DFT results

LiBF4 in I-4; TASK; calculated energy difference ΔEg between the smallest direct and fundamental band gaps in TASK 0.00 eV
K2GaF5 in I4mm; TASK; calculated energy difference ΔEg between the smallest direct and fundamental band gaps in TASK 0.05 eV
trigonal Ba₃O₉RaTa₂ in P321, No. 150; TASK; calculated energy difference ΔEg between the smallest direct and fundamental band gaps in TASK 0.02 eV